{"formula": "Cu2Co2AsSb", "sg": "P4mm", "case": "neutral Cu vacancy (next to 4 As, 4 Co and 1 Sb), 24-atom cell", "xc": "PBE", "remark": "doubtful", "net spin moment of the cell [μB]": 1.062}
{"formula": "triclinic ordered In0.5Ga0.25Al0.25Sb", "sg": "#1", "case": "v(Al)⁰ center, 32-atom host supercell", "xc": "PBE", "remark": "doubtful", "net spin moment of the cell [μB]": 0.440, "largest spin moment on one atom [μB]": 0.042}